DFT results

| Formula | Space group | System | Theory | Remark | Result |
|---|---|---|---|---|---|
| WNbS2Te2 | - | sheet | r2SCAN | - | electronic density of states near the Fermi level (within about 0.2 eV) 0.539 states/eV per atom |
| Hf2SnSiO8 | P-1 | -0.5% biaxial strain in the (010) plane | PBE | doubtful: it includes the strain energy of another functional's geometry | strain-induced change in total energy 3.941 meV/atom |
| tetragonal ZrGeSi2Se8 | I-4 | - | LDA | - | electronic density of states near the Fermi level (within about 0.4 eV) 0.409 states/eV per atom |
| InI | - | sheet | PBEsol | - | effective mass of electrons 0.23 m_0 |
| rhombohedral KNbO3 | R3m | +1.6% biaxial strain in the (0001) plane, other dimensions held | LDA | - | calculated band gap 1.83 eV |
| monoclinic Al2TaSbO8 | P2 | - | PBE | - | effective mass of electrons 0.61 m_0 |
| Li5TaO5 | C2/m | - | PBE | doubtful | effective mass of electrons 0.97 m_0 |
| orthorhombic MgZnSnO4 | Imma | - | SevenNet-l3i5 (machine-learned potential) | - | volume 11.9 A^3/atom |
| tetragonal scheelite NaO4I | - | -3% (001) biaxial strain | PET-OMAD-S+D3(BJ) (machine-learned potential) | - | strain-induced change in total energy 6.664 meV/atom; average in-plane stress (tensile positive) -2.750 GPa |
| trigonal PbGeSe3 | P3m1 | - | rVV10 | - | lattice parameter a 4.003 Å; c-axis length 9.429 Å; volumetric mass density 6.558 g cm⁻³; nearest-neighbor distance averaged over all atoms 2.796 Å; shortest Se–neighbor distance in the first coordination shell 2.714 Å; distance from Se to its farthest first-shell neighbor 2.860 Å |
| tetragonal K2AuTlI6 | P4/mmm | - | PBE | - | calculated band gap 0.00 eV |
| tetragonal NbZrTi2O8 | P-4m2 | - | r2SCAN | doubtful | electronic density of states near the Fermi level (within about 0.4 eV) 0.303 states/eV per atom; degree of spin polarisation around EF 87.26 % |
| tetragonal TaNb3Co8 | P-4m2 | -2% (001) biaxial strain | PBE | - | volume 12.5 A^3/atom |
| PtCd2 | Fm-3m | - | PBE | - | elastic stiffness c44 14.90 GPa; Poisson's ratio (Voigt–Reuss–Hill average) 0.413; polycrystalline longitudinal sound velocity 3.123 km/s; transverse sound velocity vt of the polycrystalline aggregate 1.200 km/s; θD from the mean sound velocity 143.5 K |
| rhombohedral NaInO2 | R-3m | uniaxially strained by +2% along [11-20], zero transverse strain | PBEsol | - | effective mass of electrons 0.26 m_0 |
| rhombohedral Al4C2Ge | R3m | under 12 GPa pressure | PET-OMat-S (machine-learned potential) | - | volume 13.1 A^3/atom |